Calculated properties

r2SCAN with HSE06 band edges gives Sb vacancy in PbSb2O6-type CaSb2O6 (space group P-31m) a number of unpaired electrons in the +1 charge state of 0.00, a number of unpaired electrons in the 0 charge state of 1, a number of unpaired electrons in the -1 charge state of 0.00, a number of unpaired electrons in the -2 charge state of 1, a number of unpaired electrons in the -3 charge state of 0.00 and a number of unpaired electrons in the -4 charge state of 1.
r2SCAN+rVV10 with HSE06 band edges predicts that oxygen at the sulfur position in hafnium trisulphide (space group Cmcm) (4c site (0, 0.72, 0.25), most favorable growth conditions for this defect) has a defect formation energy E^f for a mid-gap Fermi level of 1.33 eV.
r2SCAN gives the (1 1 0) VTi3C4 surface (space group Cmmm) (a half layer of Ti termination above 2 C) an out-of-plane displacement of outer titanium atoms (positive away from the slab centre) of -0.23 Å.
r2SCAN+rVV10 predicts that USeCl (space group P-1) has a shortest U–Cl bond length of 2.89 Å and a shortest U–Se bond length of 2.93 Å.
HSE06 predicts that an indium substitutional adjacent to an oxygen interstitial defect in alpha-germanium has a net magnetic moment of the defect with charge -1 of 0 μB.
r2SCAN with HSE06 band edges gives yttrium at the aluminum position in corundum (aluminium oxide) a spectral width of the emission at T = 300 K (e⁻ capture, initial q = +1) of 0.89 eV.
HSE06 predicts that interstitial H in ZrRhSb (space group F-43m) has a (-/+) level relative to the valence band maximum of 0.98 eV and a (-/+) level's depth below the conduction band minimum of 0.56 eV.
r2SCAN gives the (110) surface of Ruddlesden-Popper Sr2TiO4 (space group I4/mmm) (ending in half a plane of O over Sr2TiO2, from the bulk band edges) an E_vac − E_CBM of 3.37 eV.
r2SCAN predicts that the (0 0 1) Y2CuS2O14Te2 surface (space group P-1) (Y termination above O) has a specific surface energy of 0.69 J m-2.
HSE06 predicts that the (0 0 1) CoSF surface (space group P2/m) (F termination above Co, from the bulk band edges) has an ionization energy of 6.98 eV.
r2SCAN gives the (110) surface of SiO2 (space group I-43m) (ending in half a plane of O over 2 Si, from the bulk band edges) an E_vac − E_CBM of 4.23 eV. When SiO2 (amorphous) is measured, the electron affinity is 0.9 eV (300 K, approximate).
r2SCAN predicts that the (0 0 1) Al2Ru surface (space group I4/mmm) (Al termination above Ru) has a specific surface energy of 1.77 J m-2.